First-principles data

## freestanding HfO2 membrane with (001) faces and 6 cation layers, derived from the tetragonal P42/nmc polymorph, indexing cell 3.6 Å × 3.6 Å × 5.2 Å, O-to-NH substitution density of 2 per 25 Å² per side
r²SCAN on r²SCAN+rVV10 geometries results
remark: not checked against measurements; it may have no barrier to the lower form; sensitive to the arrangement of H; only metastable
magnitude of the difference between its faces' vacuum levels: 0.00 eV